Computed values

Ni_Si in CoSi₂(111) (Si-terminated, top-plane site), Ni relaxes off the site; BEEF-vdW on rescaled rev-vdW-DF2 geometries (remark: the same calculation in rev-vdW-DF2 missed its lab check on pure metals; the thin clean slab is slightly more stable with its upper planes slid); energy of substituting an atom from ferromagnetic solid nickel for silicon, with the removed atom going to solid silicon: 0.18 eV; segregation energy E_seg with respect to the same type of site at a depth of 6.1 Å (negative if this site is favoured): -0.47 eV
amorphous InGaZnO4, Zn atom (neighbours O at 1.94, 1.99 and 2.12 Å; H at 1.54 Å; nearest metal Zn at 3.05 Å; 1.54 Å from the defect) at an O vacancy holding one H (charge -1; as H on metal; the missing O was bonded to 2 Ga and 2 Zn; nearest metals Zn at 2.0 Å, Ga at 2.0 Å, Zn at 2.0 Å, Ga at 2.4 Å and Zn at 3.3 Å); HSE06 on r²SCAN geometries (remark: such values missed their lab check; a learned potential made the glass; metals trap two of the electrons, and in HSE06 such forms are almost never as stable as charge +1); ⁶⁷Zn quadrupolar coupling constant C_Q: -31.8 MHz; η (EFG): 0.69
pristine molybdenum (110) substrate, F atom (bonded to C, and to Mo of the surface; F-C 1.54 Å, F-surface Mo 2.28 Å) of intact adsorbed hexafluorobutadiene, coverage 0.89 per nm²; PBEsol ΔSCF on r²SCAN+rVV10 geometries (remark: not checked against measurements; at best metastable, as a reacted form is lower); shift in fluorine 1s binding energy, referred to the vacuum level by adding the adsorbate-free surface's work function, from that of C-bonded F lying 1.35 Å from its heavy neighbor in C₄F₆ vapor: -4.09 eV
amorphous SiO2 with 4.1 OH per nm², reaction O-H* + Ru(EtCp)2 → O-Ru(EtCp)* + EtCpH (Ru(EtCp)2 = bis(ethylcyclopentadienyl)ruthenium) at a full inhibitor layer of acetic acid (bound by AcOH + OH* → C2H3O2* + H2O; 3.4 per nm²), 1.45 nm² cell, gas at 10 Pa; transition-state theory on ωB97M-V//r²SCAN+rVV10 (remark: not checked against measurements; one patch of a glass that a learned potential made; the slab has a lower form; with estimated vibrations); common logarithm of the net per-site reaction rate in s⁻¹ at 150 °C, competition from other reactions ignored: -33.0; common logarithm of the net per-site reaction rate in s⁻¹ at 250 °C, competition from other reactions ignored: -27.4; common logarithm of the net per-site reaction rate in s⁻¹ at 350 °C, competition from other reactions ignored: -23.5
β-Si3N4(0001) with 6.0 NH2 and 6.0 NH per nm², etch step (*N)2(*NH)Si(NH2) + H2O(g) → (*N)2(*NH)Si(OH) + NH3(g) (H2O replacing NH2), 1.50 nm² cell; HSE06-D3(BJ)//r²SCAN+rVV10 (remark: r2SCAN+rVV10 missed its lab check on barriers); activation energy from the adsorbed state: 1.61 eV; E_TS − E_separated reactants: 1.20 eV; activation energy of the reverse reaction, measured from the adsorbed products: 2.12 eV
gaseous ZrCpH3, name: (cyclopentadienyl)trihydridozirconium; ωB97M-V without VV10//ωB97X-D3(BJ); μ_tot: 1.98 D
Mn at the Rh(111)/TaN(0001) coincidence interface with Ta-terminated WC-type TaN, one solute atom per 1.00 nm², matched at 16:13 surface cells, rotated by 13.9°, TaN strained by 1.5% and 1.5%; r²SCAN (remark: this method missed its lab check; an idealized interface, with no sites tried inside the TaN; the host has moments that may be an artifact; the conductor would break within itself first); free-surface minus interface segregation energy per solute atom (Rice-Wang, negative = embrittling), with the solute on the Rh fracture surface: -0.27 eV; Δ(2γ_int), solute on the Rh fracture surface: -0.04 J/m^2
a-In–Ga–Zn–O with cation ratio In:Ga:Zn = 1:2:1, O atom (bonded to 2 In and 1 Ga; 3.34 Å from the defect) at interstitial H (charge -1; as a hydroxyl; nearest metals Ga at 2.4 Å, In at 2.5 Å, Ga at 3.0 Å, In at 3.3 Å and Ga at 3.3 Å); LAK on r²SCAN geometries (remark: such values missed their lab check; a learned potential made the glass; metals trap two of the electrons, and in HSE06 such forms are almost never as stable as charge +1; includes a lasting rearrangement of the glass; the sign means little, as η is near 1); ¹⁷O NMR quadrupolar coupling parameter C_Q: -2.74 MHz
free pair of neutral beryllium and chlorine atoms, lowest electronic state found, relative to the separate atoms; scalar-relativistic ωB97M-V (remark: not checked against measurements); interaction energy ΔE_int at 0.07 Å: 8844.5 eV; interaction energy ΔE_int at 0.1 Å: 5261.5 eV; interaction energy ΔE_int at 0.125 Å: 3708.4 eV; interaction energy ΔE_int at 0.15 Å: 2752.1 eV; interaction energy ΔE_int at 0.2 Å: 1685.1 eV; interaction energy ΔE_int at 0.25 Å: 1118.8 eV
baddeleyite-type HfO₂, P-on-O substitution (PO), charge 0, spin 1/2, on the O site with 3 Hf at a mean 2.08 Å, about C1 symmetry, nucleus: O with 4 Hf at 2.16 to 2.24 Å, 2.76 Å from the atom with the most spin; PBEsol on HSE06 geometries (remark: this charge is never the stable one); ¹⁷O isotropic hyperfine coupling constant: -34.4 MHz; anisotropic ¹⁷O hyperfine coupling constant b (A∥ = a + 2b): -10.5 MHz; ¹⁷O nuclear quadrupole coupling e²Qq/h: -0.58 MHz; net spin within the atom's Voronoi cell: 0.079 electrons
HfGe2 (Cmcm), r2SCAN structure, axes c < a < b; r²SCAN; ρλ along the a axis at constant λ: 19.0 ×10⁻¹⁶ Ω m²; ρ₀λ product along b (constant mean free path approximation): 45.5 ×10⁻¹⁶ Ω m²; resistivity–mean free path product for transport along c, constant-λ approximation: 16.5 ×10⁻¹⁶ Ω m²; resistivity-mean free path product ρλ in the constant-λ approximation (from the orientationally averaged conductivity): 22.2 ×10⁻¹⁶ Ω m²
OH(ad) → H(ad) + O(ad) on IrSi(011) (Si termination, b < a < c); optB88-vdW//rev-vdW-DF2 (remark: not checked against measurements); reaction energy E_rxn, non-interacting separate adsorbates: 1.09 eV